Relaxed structures from a DFT study of interstitial P in MgZn3Se4 (P-43m)

They can include metastable forms and reference structures, such as a clean host or a free molecule. Learned potentials proposed many of the starting structures, and made any amorphous part.

A periodic cell (Mg6PSe24Zn18, charge +2, atomic moments summing to 0.6 μB), relaxed in r2SCAN:
49
Lattice="-5.7376 -5.7376 5.7376 -5.7376 5.7376 5.7376 -5.7376 0 -11.4751" pbc="T T T"
Se -7.517 1.532 -7.196
Se -10.112 -1.548 -7.092
Zn -8.427 -2.79 -5.833
Mg -5.714 0.061 -5.801
Zn -8.843 3.056 -5.62
Se -9.605 -4.479 -4.447
Se -7.18 -1.378 -4.302
Se -10.056 1.446 -4.26
P -12.625 -3.512 -3.53
Zn -10.381 -2.917 -2.909
Zn -5.722 -2.843 -2.895
Zn -2.918 -0.036 -2.864
Zn -8.52 0.118 -2.886
Zn -5.713 2.819 -2.886
Zn -11.477 2.894 -2.901
Se -7.185 -4.229 -1.461
Se -4.309 -1.465 -1.452
Se -12.903 1.464 -1.527
Se -7.204 1.536 -1.451
Se -10.028 4.286 -1.495
Se -9.822 -1.336 -1.352
Mg -11.535 0.016 0.017
Mg -5.807 -0.016 -0.014
Zn -8.648 2.892 0.012
Zn -8.512 -2.886 0.105
Mg -0.167 0.125 0.132
Se -10.001 -4.271 1.44
Se -12.91 -1.546 1.445
Se -10.036 1.476 1.447
Se -1.552 -1.46 1.543
Se -7.215 -1.433 1.538
Se -4.397 1.471 1.498
Se -7.252 4.267 1.482
Zn -3.146 -0.157 2.832
Zn -5.824 -2.885 2.901
Zn -8.653 0.033 2.872
Zn -5.859 2.854 2.914
Zn -14.159 -0.137 2.979
Se -10.116 -1.399 4.221
Se -7.313 -4.244 4.284
Se -7.273 1.437 4.348
Se -4.486 4.338 4.355
Zn -8.876 -2.924 5.594
Mg -11.527 0.016 5.782
Mg -5.806 -0.033 5.795
Zn -8.654 2.889 5.758
Se -10.077 1.507 7.235
Se -7.559 -1.442 7.298
Zn -8.866 0.149 8.822

A periodic cell (Mg6PSe24Zn18, atomic moments summing to 0.5 μB), relaxed in r2SCAN:
49
Lattice="-5.7376 -5.7376 5.7376 -5.7376 5.7376 5.7376 -5.7376 0 -11.4751" pbc="T T T"
Se -7.225 1.423 -7.257
Se -10.006 -1.457 -7.197
Mg -5.763 -0.012 -5.78
Zn -8.644 2.78 -5.806
Zn -8.621 -2.874 -5.744
Se -10.064 -4.277 -4.333
Se -7.21 -1.477 -4.3
Se -10.014 1.435 -4.264
Se -4.397 1.418 -4.187
Zn -11.509 -2.907 -2.891
Zn -8.596 -0.021 -2.862
Zn -2.853 -0.005 -2.88
Zn -11.481 2.852 -2.884
Zn -5.804 2.897 -2.863
Zn -14.301 -0.026 -2.815
Se -4.247 -1.504 -1.552
Se -10.047 -1.483 -1.486
Se -7.161 1.425 -1.499
Se -10.01 4.257 -1.496
Se -12.928 1.476 -1.448
Se -6.904 -3.521 -0.438
Zn -8.485 2.905 -0.116
Mg -5.771 -0.123 -0.027
Mg -11.477 -0.002 -0.004
Zn -8.957 -2.621 0.368
Se -12.968 -1.573 1.338
Se -9.801 1.433 1.268
Se -4.309 1.425 1.405
Se -7.189 4.281 1.441
Se -1.466 -1.463 1.468
Se -7.244 -1.31 1.688
Zn -11.277 2.829 2.564
Zn -14.448 -0.115 2.721
Zn -2.904 -0.012 2.824
Zn -5.74 2.845 2.823
Zn -5.731 -2.861 2.894
Zn -8.642 0.144 2.994
P -12.615 1.082 3.42
Se -7.222 -4.265 4.247
Se -4.285 4.234 4.247
Se -10.039 -1.441 4.266
Se -7.188 1.538 4.331
Zn -8.638 -2.877 5.722
Mg -5.755 -0.016 5.746
Mg -5.771 5.71 5.685
Mg -11.409 0.023 5.822
Zn -8.633 2.9 5.762
Se -7.225 -1.487 7.197
Se -9.921 1.471 7.303
